DFT results

According to r2SCAN+SOC, RbLiSnSe3 (space group P2_1/m, #11) has a valence spin splitting of 0.00 meV, a valence spin splitting coefficient α of 0.00 eV Å, a conduction spin splitting of 0.00 meV and a conduction spin splitting coefficient α of 0.00 eV Å.